First-principles data

DFT (PBE) gives a neutral missing Se atom (site 2 of 7) in ordered NbSe₁.₇₅Te₀.₂₅ [P3m1, no. 156] (36-atom cell, from the pure elements) (remark: doubtful: it includes the strain energy of another functional's geometry) a formation enthalpy of 2.2 eV. DFT (r2SCAN) predicts that a neutral Zr-on-Si antisite (site 2 of 2) in HfZrSi2O8 [I-4m2] (36-atom cell, from the pure elements) (remark: doubtful: it includes the strain energy of another functional's geometry) has a formation enthalpy of 1.7 eV. MACE-MPA-0+D3(BJ) (machine-learned potential) gives a neutral missing Sc atom in ScCl₃ [R3̄, no. 148] (under +1.5% of biaxial strain in the (0001) plane, 32-atom cell, Cl-rich) a formation enthalpy of 0.6 eV. MACE-MPA-0 (machine-learned potential) predicts that a neutral missing Al atom in CsCl-type IrAl (64-atom cell, Al-rich) has a formation enthalpy of 2.4 eV. PET-OMat-S (machine-learned potential) gives a neutral N vacancy (next to 3 Si) in GeSi5N8 [I-4] (28-atom cell, from the pure elements) a formation enthalpy of 4.6 eV. MACE-MPA-0+D3(BJ) (machine-learned potential) predicts that a neutral missing Se atom (site 2 of 7) in ordered WSe₁.₇₅Te₀.₂₅ [P3m1, no. 156] (36-atom cell, from the pure elements) has a formation enthalpy of 3.3 eV. PET-MAD-S 1.6+D3(BJ) (machine-learned potential) gives a neutral S-on-Te antisite (site 4 of 5) in Sb4STe5 [P1] (30-atom cell, from the pure elements) a formation enthalpy of -0.1 eV. DFT (PBE) predicts that a neutral missing O atom in rutile GeO₂ [P4₂/mnm, no. 136] (24-atom cell, O-rich) has a formation enthalpy of 4.3 eV.